{"compound": "Mo₂S₆W", "space_group": "Cm, monoclinic", "method": "PBE+D3(BJ)", "lattice constant a [Å]": 12.14, "cell parameter along the b axis [Å]": 3.154, "unit-cell edge length c [Å]": 9.437, "D_calc [g cm⁻³]": 6.083, "mean nearest-neighbor separation [Å]": 2.400, "conventional unit-cell parameter β [°]": 120.8}
{"compound": "sudburyite (PdSb)", "space_group": "P6₃/mmc, hexagonal", "system": "Cd replacing Sb, substituted fraction x = 1/16", "method": "DFT-PBEsol", "lattice constant a [Å]": 4.072, "unit-cell edge length c [Å]": 5.584, "avg. dopant–NN distance (6 neighbors) [Å]": 2.793, "relative variation of the volume per atom [%]": -0.493}
{"compound": "2H-S₂W", "system": "ε_biaxial = +2%, strain plane (0001)", "measured": "unstrained S2W (tungstenite, P63/mmc): a = 3.154, c = 12.362 Å", "method": "PBE+D3(BJ)", "lattice constant a [Å]": 3.217, "unit-cell edge length c [Å]": 12.05}
{"compound": "AgAsSr", "space_group": "P6₃/mmc, hexagonal", "system": "Cd replacing Ag, substituted fraction x = 1/8", "method": "DFT (r2SCAN)", "lattice constant a [Å]": 4.566, "unit-cell edge length c [Å]": 8.375, "avg. dopant–NN distance (3 neighbors) [Å]": 2.663, "relative variation of the volume per atom [%]": 1.151}